B2GP-PLYP-D3(BJ)//ωB97X-D3(BJ) gives dissociative ionization of gaseous SiF2(NH3) into SiF(NH3) + F⁺ + 2 e⁻ by electron impact (remark: not checked against measurements) an Eth (thermochemical, 0 K) of 23.80 eV.